First-principles data

Task: estimate the r²SCAN result for a Li_Ge center in inverse Heusler Fe2CoGe (1 out of 8) (remark: doubtful: it includes the strain energy of another functional's geometry).
Answer: substitutional energy 1.46 eV

Q: What does HSE give for the CsLaTe2(11-20) surface [R-3m] (4.7 Å slab)?
A: The computed E_g (direct) is 3.057 eV.

Q: What does HISS give for Ni3C [P6322]?
A: The computed VBM–CBM gap is 0.00 eV.

Q: What does MS-PBEl give for β1-Cu3Al [Fm-3m]?
A: The electronic DOS in a window of about ±0.4 eV centered on the Fermi energy is 0.269 states/eV per atom.

Q: What does SCAN give for a Hg_Li center in LiAlPb2O6 [R3] (1 out of 4) (remark: doubtful: it includes the strain energy of another functional's geometry)?
A: The substitutional energy is 4.16 eV.

Task: estimate the HISS result for the Hf3O(11-20) surface [P6322] (11.0 Å slab).
Answer: electron work function 3.41 eV

Task: estimate the GGA-PBEsol result for the Li2SrGeS4(100) surface [I-42m] (16.3 Å slab).
Answer: surface energy 0.48 J m⁻²

Task: estimate the LAK result for the (110) surface of Li2CaI4 [C2/m] (13.0 Å film) (remark: doubtful: it includes the strain energy of another functional's geometry).
Answer: surface energy 0.23 J m⁻²

Task: estimate the rMS-RPBEl result for a Cu_i^{0} center in CuSbSnS4 [Imma] (28-atom cell, chemical potentials of the pure elements) (remark: doubtful: it includes the strain energy of another functional's geometry).
Answer: E_f 0.65 eV

Task: estimate the r²SCAN+D3(BJ)-ATM result for MgY2Sn9 [P4/mmm].
Answer: electronic DOS in a window of about ±0.4 eV centered on the Fermi energy 0.446 states/eV per atom

Q: What does TM give for a V_Co^{0} center (next to 4 Co, 4 Rh and 4 W) in TiWRh3Co3 [P-4m2] (supercell size: 32 atoms)?
A: The electronic DOS in a window of about ±0.4 eV centered on the Fermi energy is 0.850 states/eV per atom.

Task: estimate the LDA result for Sn3ReSe8 [Cm].
Answer: electronic DOS in a window of about ±0.4 eV centered on the Fermi energy 0.353 states/eV per atom

Task: estimate the HSE result for Y2RhNiAl [Imm2] (remark: doubtful: it includes the strain energy of another functional's geometry).
Answer: formation energy from the elements -0.82 eV atom⁻¹

Task: estimate the r²SCAN result for a V_Ni^{0} center in YNi2In [P63/mmc] (32-atom cell, chemical potentials of the pure elements).
Answer: E_f 0.53 eV

Q: What does r²SCAN give for WMo3 [Fm-3m]?
A: The atomic volume is 15.7 Å3/atom.

Q: What does EAM (force field) give for Co3CuNi4 [P2/m]?
A: The bulk modulus K is 174 GPa.

Task: estimate the r²SCAN result for the (100) surface of Sr5SSe4 [I4/mmm] (4.4 Å film).
Answer: E_vac − E_VBM 4.73 eV

Q: What does r²SCAN+SOC give for a Pt_Si center in Ta2Si [I4/mcm] (1 out of 8)?
A: The electronic DOS in a window of about ±0.4 eV centered on the Fermi energy is 0.511 states/eV per atom.

Task: estimate the HSE result for a Hf_Sc center in ScRuNiZn [F-43m] (1 out of 8).
Answer: electronic DOS in a window of about ±0.4 eV centered on the Fermi energy 0.395 states/eV per atom

Task: estimate the HSE result for a V_S^{0} center (site 3 of 3) in Ge8S3Se4Te [Pm] (32-atom cell, chemical potentials of the pure elements) (remark: doubtful: it includes the strain energy of another functional's geometry).
Answer: E_f 2.26 eV

Task: estimate the rSCAN result for Cd substituting for Al in purple plague (AuAl2) [Fm-3m] (1 in 16) (remark: doubtful: it includes the strain energy of another functional's geometry).
Answer: substitutional energy 0.94 eV

Task: estimate the HSE result for an O_i^{0} center in Zr5CSb3 [P63/mcm] (36-atom cell, chemical potentials of the pure elements) (remark: doubtful: it includes the strain energy of another functional's geometry).
Answer: E_f -2.19 eV

Q: What does r²SCAN+rVV10 give for IrNi3Si4 [R3]?
A: The electronic DOS in a window of about ±0.4 eV centered on the Fermi energy is 0.266 states/eV per atom.

Q: What does r²SCAN give for an In_Ta center (3-fold site) in hexagonal perovskite Ba5Ta4O15 (1 out of 4)?
A: The total magnetization of the cell is 2 μB and the max. atomic spin moment m_s is 0.645 μB.